Simulation summary

DFT-r2SCAN predicts that intermetallic In$_7$Ga$_2$ in P$\bar{3}$1m has an avg. Bader charge (In) of 0.06 e and an avg. Bader charge (Ga) of -0.21 e.

r2SCAN+U gives Ba$_2$Mn$_2$TiSi$_2$O$_9$(PO$_4$) in P$\bar{1}$ an avg. Bader charge (Ba) of 1.67 e, an avg. Bader charge (Mn) of 1.70 e, an avg. Bader charge (Ti) of 2.40 e, an avg. Bader charge (Si) of 3.32 e, an avg. Bader charge (P) of 3.86 e and an avg. Bader charge (O) of -1.51 e.

DFT-r2SCAN predicts that intermetallic Pd$_9$Cu$_2$Au in P4/mmm has an avg. Bader charge (Pd) of -0.05 e, an avg. Bader charge (Cu) of 0.32 e and an avg. Bader charge (Au) of -0.15 e.

DFT-r2SCAN gives intermetallic BaCu$_4$Zn$_9$ in I4/mcm an avg. Bader charge (Ba) of 1.25 e, an avg. Bader charge (Cu) of -0.29 e and an avg. Bader charge (Zn) of -0.01 e.